First-principles data

| Compound | Space group | Method | Magnetic moment [μ_B/atom] |
|---|---|---|---|
| BaZr9C6O6 | C2/m | r2SCAN | 0.00 |
| ThZnAsN | R-3m, no. 166 | r2SCAN+rVV10 | 0.00 |
| Mn₄ScN₅ | R-3m, no. 166 | r2SCAN | 0.00 |
| LiBe₂InTe₄ | I-4, no. 82 | HSE06 | 0.00 |
| spinel Y₂MgSe₄ | - | r2SCAN | 0.00 |
| ThPd₃Au₄ | P4mm, no. 99 | r2SCAN | 0.00 |
| Sr3IrO6 | Ia-3 | r2SCAN+rVV10 | 0.00 |
| BeSi₂C₃ | P6₃/mmc, no. 194 | r2SCAN | 0.00 |